Calculated properties

Task: estimate the r2SCAN+rVV10 result for bis(ethylcyclopentadienyl)ruthenium adsorbed on a full inhibitor layer of (dimethylamino)trimethylsilane (bound by SiMe3(NMe2) → SiC3H9* + C2H6N*; 1.1 per nm²), less one molecule per cell, on (2×2) oxygen-covered Ru(0001) surface (¼ ML in threefold hcp sites) (slab cell with a surface area of 1.76 nm²).
Answer: shortest distance from the molecule's C to the surface's Ru 2.42 Å, height of the precursor's Ru above the undisturbed layer's top heavy atom 0.7 Å and net Bader charge of the adsorbed molecule 0.08 e